First-principles data

According to rev-vdW-DF2, H loss from adsorbed CH₃CH₂OH to give CH₃CHOH* and H* on Rh(111) after preadsorption of 1.9 C5H5 per nm² (A = 1.57 nm²) (remark: not checked against measurements) has a reaction energy (each species adsorbed separately) of -0.12 eV.
According to rev-vdW-DF2//r2SCAN+rVV10, the etch step ClF3(g) → Cl (on 1 Ta) + 3 F (each on 1 Ta) (ClF3 breaking its Cl-F bond) on clean TaC(100) surface (cell area 1.29 nm²) (remark: not checked against measurements) has a reaction energy (from the separated reactants to the product) of -12.60 eV.
At the RPBE//rev-vdW-DF2 level, the reaction cyclo[CH2CH2CH2CHCH]* → cyclo[CH2CH2CHCHCH]* + H* on Hf/N-terminated HfN(100) (remark: not checked against measurements) shows a reaction energy (each species adsorbed separately) of -0.05 eV.
According to rev-vdW-DF2, the formation of 2 OH* from H₂O₂* on Ir(111) at a precoverage of 7.8 CO nm⁻² (A = 1.03 nm²) (remark: not checked against measurements) has a reaction energy (each species adsorbed separately) of -2.16 eV.
According to HSE06-D3(BJ)//r2SCAN+rVV10, the reaction SiH2Cl* → SiH2* + Cl* (decomposition of an adsorbed fragment; the group's Cl moves to a surface Ge atom that is three or more bonds from its site, and its Si atom bonds to a surface Ge atom that is two bonds from its site) at the two atoms of one dimer (Ge-SiH2Cl and Ge-Cl) on Ge(001)-(2×1) with no spectator adsorbates around the reaction site (surface supercell of 2.56 nm²) (remark: not checked against measurements; the reference surface relaxed to a lower form) has a reaction energy (to the product, at the best site found) of 0.08 eV.
At the r2SCAN+rVV10//rev-vdW-DF2 level, the cleavage of cyclo[C(CH₃)(SiH)CHCHCHCH]* to cyclo[C(CH₃)(Si)CHCHCHCH]* + H* on HfSi(210), Si termination, with axis lengths b < c < a (remark: not checked against measurements) shows a reaction energy (each species adsorbed separately) of 0.31 eV.
At the rev-vdW-DF2//r2SCAN+rVV10 level, the reaction O-H* + O-GaCl2* → (O)2GaCl* + HCl (later ligand exchange; following O-H* + GaCl3 → O-GaCl2* + HCl; the grafted Ga is bonded to one O and one OH of the surface) on OH-covered a-SiO₂ with 4.1 OH sites per nm² (simulation cell of area 1.45 nm²) (remark: not checked against measurements; one patch of a glass that a learned potential made) shows a reaction energy (to the separated products, at the best site found) of 1.70 eV.
At the rev-vdW-DF2 level, the reaction HCl* + O* → OH* + Cl* on Si-terminated ZrSi2(021) (axes c < a < b) (remark: not checked against measurements) shows a reaction energy (each species adsorbed separately) of -1.39 eV.
At the HSE06-D3(BJ)//r2SCAN+rVV10 level, the reaction GaCl(g) + NH2* → NH(GaHCl)* (insertion in a surface bond) at a surface In atom on H-precovered InN(0001), reaction site excepted (H on 3 of every 4 surface atoms, including a neighbouring In, 1.30 nm² slab cell) (remark: not checked against measurements; other bonds change too; the surface rearranged as it relaxed) shows a reaction energy (from the separated reactants to the product) of -1.23 eV.
At the r2SCAN on r2SCAN+rVV10 geometries level, the reaction Ge-Se + HCl → Ge-Cl + H-Se of one molecule with one Ge-Se bond in amorphous GeSe network (for one representative 2.4 Å Ge–Se bond, attacked Ge coordinated by 4 Se, leaving Se by 2 Ge, Ge–Se–Ge angle 98°) (remark: the same calculation in r2SCAN+rVV10 missed its lab check on reaction energies; a learned potential made the glass) shows a reaction energy (from the free gas and the empty glass, negative if favourable) of 1.11 eV.
According to rev-vdW-DF2, SiH₃SiH₂(ads) → SiH₃(ads) + SiH₂(ads) on mixed-terminated (Si/Ti) Ti₅Si₃(0001) (remark: not checked against measurements; the program warned about an electronic state) has a reaction energy (each species adsorbed separately) of -0.99 eV.
At the PBE0-D3(BJ) on r2SCAN+rVV10 geometries level, the reaction Si-O + HBr → Si-Br + H-O of one molecule with one Si-O bond in H-free a-SiO_xC_y with 9 at.% C (cell composition Si₄₂C₁₀O₆₄) (for one representative 1.63 Å Si–O bond, attacked Si coordinated by 4 O, leaving O by 2 Si, Si–O–Si angle 134°) (remark: the same calculation in r2SCAN+rVV10 missed its lab check on reaction energies; the glass is a bond-switching model; the attacked bond doesn't fully break) shows a reaction energy (from the free gas and the empty glass, negative if favourable) of 1.21 eV.
At the r2SCAN+rVV10//rev-vdW-DF2 level, the reaction N2H4* → 2 NH2* on Ru(10-15) precovered with 1.2 dmbd per nm² (1.69 nm² cell, dmbd: 2,3-dimethylbutadiene) (remark: not checked against measurements) shows a reaction energy (each species adsorbed separately) of -2.69 eV.
According to rev-vdW-DF2, the reaction CH3NC(CH3)NCH2O* → CH3NC(CH3)NCH2* + O* on Cu(111) (remark: not checked against measurements) has a reaction energy (each species adsorbed separately) of 0.73 eV.
According to r2SCAN+rVV10//rev-vdW-DF2, the reaction CH₃NH₂* → CH₃* + NH₂* on Al-terminated D0₂₃-ZrAl₃(110) (remark: not checked against measurements) has a reaction energy (each species adsorbed separately) of -1.21 eV.
At the optB88-vdW//rev-vdW-DF2 level, the reaction Cu(hfac)2* + H* → Cu(hfac)* + Hhfac* on Al/Cu-terminated η2-CuAl(001) (axes b < c < a) (Hhfac: hexafluoroacetylacetone (enol), hfac: hexafluoroacetylacetonate) (remark: this method puts whole depositions too far uphill) shows a reaction energy (each species adsorbed separately) of -1.06 eV.